Within PBEsol, MoW6Al [P4/mmm] is found to have an electronic DOS in a window of about ±0.2 eV centered on the Fermi energy of 0.592 states/eV per atom.
Within HSE06, Hg₆TeSe₅ [P1] is found to have a calculated minimum direct energy gap of 1.060 eV.
the cesium iridium sulfide Cs₄IrS₄ [C2/m] was studied in PBEsol (remark: not the ground state), where its elastic Debye temperature θD equals 131.9 K.
the Cr-Ru compound CrRu₈ [I4/mmm] was studied in MACE-MPA-0 (machine-learned potential), where its formation energy equals 0.11 eV per atom.
Within SCAN+rVV10, Cd₃P₂O₈ [P-1] (remark: doubtful: it includes the strain energy of another functional's geometry) is found to have a formation energy of -2.10 eV per atom.
half-Heusler TiPtGe [F-43m] (+0.75% uniaxial strain parallel to [110]) was studied in rSCAN (remark: doubtful), where its average electron effective mass equals 0.56 mₑ.
Within r2SCAN+rVV10, the chromium tin carbide Cr₂SnC [R3m] is found to have an electronic DOS in a window of about ±0.2 eV centered on the Fermi energy of 0.583 states/eV per atom, a Fermi-surface average of vF of 2.891 10⁵ m/s, a spin polarization around the Fermi energy of 32.90 % and a largest on-site spin moment of 2.339 Bohr magnetons.
Within r2SCAN, orthorhombic cesium lead bromide (-1% (010) biaxial strain) is found to have a calculated minimum direct energy gap of 3.357 eV.
strontium iron niobate [C2/m] was studied in PBEsol (remark: not the ground state), where its net magnetization equals 0.49 μ_B/atom.
the Nb-V-Ni compound Nb₂VNi [Ama2] (-0.8% uniaxial strain parallel to [010]) was studied in HSEsol+SOC, where its calculated bandgap energy equals 0.00 eV.
Within HSE06, the strontium hafnium platinum oxide Sr₂HfPtO₆ [C2/m] (under an applied pressure of 5 GPa) is found to have a calculated minimum direct energy gap of 3.704 eV.
BaCaSn2O6 [P4/mmm] was studied in DD-r2SCANH, where its calculated minimum direct energy gap equals 4.174 eV.